Computed values

We ran r2SCAN meta-GGA on Nb4Ti5Al2Li4O25 (P1) (non-spin-polarized) and found that its heat of formation is -2.98 eV per atom.
When Y4Ba3O9 (R3) is calculated with DFT (PBEsol), the total magnetic moment per atom is 0.00 μB per atom.
We ran r2SCAN meta-GGA on InMg4 (I4/m) and found that its logarithmic average phonon frequency ω_log in r2SCAN is 13.6 meV and its λep⟨(ħω)²⟩ with the r²SCAN functional is 124 meV².
When Nb2BaRa2O8 (C2/c) is calculated with r2SCAN meta-GGA, the incompressibility is 69 GPa.